| Crystal | Symmetry | Case | Functional | Ionization potential [eV] |
|---|---|---|---|---|
| CuHg2InSe4 | Cm | (010) surface, 10.5 Å film | MS0 | 5.02 |